Calculated properties

formula & symmetry & functional & result \\
\hline
(100) Zn$_{2}$HfO$_{4}$ surface & P4$_{1}$22 & r2SCAN & E$_{vac}$ − E$_{VBM}$ 6.18 eV \\
Ca$_{2}$AsI & R-3m & r²SCAN+rVV10 & total magnetic moment per atom 0.00 μB per atom \\